First-principles data

formula; space group; system; functional; remark; E_vac − E_CBM [eV]
LiH2N; C2/c; sheet, 1 layer; r2SCAN+D3(BJ); -; 1.09
La2O5Te2Zr2; I4/mmm; (101) facet, 8.1 Å film; r2SCAN+D3(BJ)-ATM; -; 1.83
Ac2SiBr2; P-3m1; sheet, 1 layer; N12; -; 4.02
Mg2AuGaSe4; I-42m; (100) surface, 8.9 Å film; DFT-LDA; -; 4.92
NiSe2; -; Br substituting for Se in a sheet, 5.56% Br; HSEsol; -; 5.16
magnesium orthogermanate (Mg2GeO4); Pbam; (010) facet, 4.5 Å film; HISS; -; 2.13
SrTcO3; C2/m; (100) surface, 18.2 Å film; HISS; -; 2.55
Mo3S9SeW2; Cm; sheet, 1 layer; TASK; doubtful; 3.91